First-principles data

With r²SCAN, we obtain for zirconium titanium niobium nitride (ZrTiNbN4) (P2/m) a ΔHf of -1.44 eV per atom.
Calculations on Ga10Si2O19(010) (Cmc21) with r²SCAN (remark: perhaps lowered by a distortion) yield a surface formation energy of 0.90 J/m².
With r2SCAN+U, we obtain for lithium nickel molybdenum oxide (Li2Ni2Mo3O12) (C2/c) a ΔHf of -1.91 eV per atom.
Calculations on beryllium molybdenum nitride (BeMoN2) (P63mc) with r²SCAN yield a total magnetic moment per atom of 0.00 μ_B/atom.
Calculations on Ba4CrGeS8 (Pmc21) with r²SCAN (remark: the magnetic order is undecided) yield a maximum on-site magnetic moment of 1.76 Bohr magnetons, a Js of 0.06 T and an energy of the lowest non-ferromagnetic order relative to the ferromagnetic state of 0.0 meV per magnetic atom.
With G0W0 with spin-orbit coupling, we obtain for InClF2 (C2221) a calculated VBM–CBM gap of 5.71 eV.
Calculations on indium rhodium molybdenum oxide (In15RhMo8O48) (Cmm2) with r2SCANh yield a calculated VBM–CBM gap of 1.49 eV.
Calculations on the (11-20) face of nickel zinc germanide (Ni2Zn2Ge) (P-3m1) (treated as non-magnetic) with r²SCAN yield a surface formation energy of 1.39 J/m².
With r2SCAN+U, we obtain for lanthanum gadolinium copper oxide (La17GdCu6O36) (C2/m) a V/N of 14.8 Å^3/atom.
With r2SCAN+rVV10, we obtain for KLi2SbTe4(100) (I-42m) a surface formation energy of 0.31 J/m².
With r²SCAN, we obtain for Li2Al2SeS3 (C2) a total magnetic moment per atom of 0.00 μ_B/atom.
Calculations on intermetallic Ni2Pt3Au2 (I4/mmm) with r²SCAN yield a calculated VBM–CBM gap of 0.00 eV.
With r²SCAN, we obtain for zirconium thallium nitride (Zr3Tl2N2) (P-3m1) a calculated density of 9.67 g cm⁻³, an energy of cohesion of 5.52 eV per atom and a Fermi-level density of states of 0.516 per eV per atom.
With r²SCAN, we obtain for Y25Al6Zr3N24 (P-3m1) a ΔHf of -1.67 eV per atom.
Calculations on strontium aluminum nitride (Sr3AlN3) (Cmce) with r2SCAN+rVV10 yield a calculated density of 4.77 g cm⁻³, a decomposition energy ΔEd (compound minus competing phases) of 58 meV per atom and an energy of cohesion of 4.44 eV per atom.
Calculations on the (001) face of zinc tantalum oxide (Zn4Ta2O9) (Pbcn) with r²SCAN yield a surface formation energy of 1.03 J/m².
With r²SCAN, we obtain for BaHSi2B2O8F (Cm) a self-trapping energy of the hole polaron of 0.63 eV and a depth of the in-gap state of the self-trapped hole of 2.20 eV.
Calculations on the (210) surface of Mg3B2N4 (P2/c) with r²SCAN yield a surface formation energy of 0.75 J/m².
Calculations on Be2PoTe (P-4m2) with r²SCAN yield a total magnetic moment per atom of 0.00 μ_B/atom.
With RPBE, we obtain for the (001) face of niobium sulfide (Nb2S) (P4/nmm) (slab: large) a DFT (RPBE) adsorption energy for H* of 0.63 eV.
Calculations on the (212) surface of Co5Ir2Pd8 (P-1) (slab: large) with RPBE yield a DFT (RPBE) adsorption energy for H* of -0.46 eV, a ΔE_ads(OH) at the RPBE level of 0.04 eV and a DFT-RPBE adsorption energy of atomic hydrogen minus that of OH of -0.50 eV.
Calculations on silver copper tantalum telluride (AgCu2TaTe4) (P-42m) with r²SCAN yield a rigidity modulus of 17 GPa and a Young's modulus of elasticity of 43 GPa.
With r2SCAN+rVV10, we obtain for (CO2)3(BCl3) (P1) a ΔHf of -1.29 eV per atom.
With HSE, we obtain for cesium indium oxide (Cs3InO3) (Cmce) a calculated minimum direct band gap of 3.74 eV, a calculated density of 5.32 g cm⁻³ and a decomposition energy ΔEd (compound minus competing phases) of 39 meV per atom.
Calculations on Ag2Hg4Ni3F30 (P-3) with r2SCAN+rVV10 yield a total magnetic moment per atom of 0.00 μ_B/atom.
Calculations on the (11-20) face of magnesium platinum boride (Mg3Pt5B) (P63/mcm) with r²SCAN (remark: perhaps lowered by a distortion) yield a surface formation energy of 1.22 J/m².
Calculations on lead technetium oxide (PbTcO3) (Imma) with r²SCAN yield a rigidity modulus of 65 GPa and a Young's modulus of elasticity of 176 GPa.
Calculations on the (011) surface of NiCuBi6 (Pmn21) (no spin) with r²SCAN yield a surface formation energy of 0.21 J/m².
With r²SCAN, we obtain for hexagonal InGaO3(10-11) (P63/mmc) a surface formation energy of 1.42 J/m².
With r²SCAN, we obtain for the (110) surface of chalcopyrite AgGaS2 (I-42d) a non-dissociative H2 adsorption energy with the r2SCAN functional of -0.05 eV.
With r²SCAN, we obtain for cesium yttrium tin sulfide (CsY4SnS4) (R-3m) a rigidity modulus of 26 GPa and a Young's modulus of elasticity of 67 GPa.
With r2SCAN+rVV10, we obtain for mercury beryllium telluride (Hg3BeTe4) (P-43m) a ΔHf of -0.21 eV per atom.